DFT results

Calculations on gaseous TaCl4(OtBu)⁺ (doublet, cation of: (tert-butoxo)tetrachlorotantalum) with ωB97X-D3(BJ) yield a largest ∠Cl–Ta–O of 106 deg.